DFT results

crystal	case	theory	remark	result
amorphous SiO2 with 4.1 OH per nm²	reaction O-H* + HfCp(NMe2)3 → O-Hf(C5H5)(NMe2)2* + HNMe2 (HfCp(NMe2)3 = (cyclopentadienyl)tris(dimethylamido)hafnium) at a full inhibitor layer of 1,2,4-triazole (bound by triazole + OH* → C2H2N3* + H2O; 3.4 per nm²), less one molecule per cell,, 1.45 nm² cell, gas at 10 Pa	transition-state theory on ωB97M-V//r2SCAN+rVV10	not checked against measurements; one patch of a glass that a learned potential made; the slab has a lower form; with estimated vibrations	Arrhenius activation energy of desorption of the gaseous product (250 °C) 0.84 eV; log10 of the rate constant of desorption of the gaseous product in s⁻¹ (250 °C) 11.0
a-HfO2 (6.7 OH/nm²)	reaction [C6H6N]* + Hf(MeCp)2Me(OMe) → Me* + [C6H6N]Hf(MeCp)2(OMe) (Hf(MeCp)2Me(OMe) = methoxo(methyl)bis(methylcyclopentadienyl)hafnium) at a full inhibitor layer of aniline (bound by aniline + OH* → C6H6N* + H2O; 4.2 per nm²), 1.19 nm² cell, gas at 10 Pa	transition-state theory on r2SCAN+rVV10	not checked against measurements; one patch of a glass that a learned potential made; with estimated vibrations	Arrhenius activation energy of desorption of the gaseous product (250 °C) 0.85 eV; log10 of the prefactor of desorption of the gaseous product in s⁻¹ (250 °C) 20.4; log10 of the rate constant of desorption of the gaseous product in s⁻¹ (250 °C) 12.2
non-crystalline Si3N4 with areal densities of 4.3 F and 4.3 NH per square nanometre	reaction N-H* + HfCl4 → N-HfCl3* + HCl, 1.16 nm² cell, gas at 10 Pa	transition-state theory on rev-vdW-DF2//r2SCAN+rVV10	not checked against measurements; its edge-sharing tetrahedra may be unusually reactive; one patch of a glass that a learned potential made; the slab has a lower form; with estimated vibrations	Arrhenius activation energy of desorption of the gaseous product (250 °C) 0.28 eV; log10 of the rate constant of desorption of the gaseous product in s⁻¹ (250 °C) 12.1
a-Al2O3 (7.2 OH/nm²)	reaction Mo(MeCp)(CO)2(NO) → Mo(MeCp)(CO)(NO)* + CO (Mo(MeCp)(CO)2(NO) = dicarbonyl(methylcyclopentadienyl)(nitrosyl)molybdenum) at a full inhibitor layer of (dimethylamino)trimethylsilane (bound by SiMe3(NMe2) + H* → SiC3H9* + C2H7N; 2.7 per nm²), less one molecule per cell,, 1.11 nm² cell, gas at 10 Pa	transition-state theory on optB88-vdW//r2SCAN+rVV10	not checked against measurements; one patch of a glass that a learned potential made; the slab has a lower form; with estimated vibrations	Arrhenius activation energy of desorption of the gaseous product (250 °C) 0.37 eV; log10 of the rate constant of desorption of the gaseous product in s⁻¹ (250 °C) 10.3